{"compound": "CCHCHCHCO* → CCHCHCHC* + O* on Rh(111) precovered with 7.9 O/nm²", "system": "surface cell area 1.01 nm²", "method": "harmonic transition-state theory on rev-vdW-DF2", "remark": "this method missed its lab check on clean surfaces' barriers; the layer rearranges into a higher form than its reference, and a lower one may exist; the barrier may be too high, as the path starts above the reactants' lowest state; the search may have missed a lower arrangement of the layer", "log₁₀ of the forward rate constant kf (s⁻¹) at 200 °C": -8.2, "log₁₀ of the forward rate constant kf (s⁻¹) at 300 °C": -4.4, "log₁₀ of the forward rate constant kf (s⁻¹) at 400 °C": -1.8, "lg(k_rev/s⁻¹) at 300 °C, site-normalised, unit coverages": 1.7}
{"compound": "rhombohedral Sb2Te3", "space_group": "R-3m", "system": "As on Te's site, on the 6c site with 3 Sb neighbours at a mean 3.00 Å, in the growth that favours it most, with chemical potentials relative to the elements of 0 eV for As and -0.2 eV for Te", "method": "r2SCAN+rVV10 with HSE06 band edges + a hydrogenic model with r2SCAN's band mass", "remark": "an unsure finite-size correction; not checked against measurements", "formation energy (charge 0, Fermi level at VBM) [eV]": 0.32}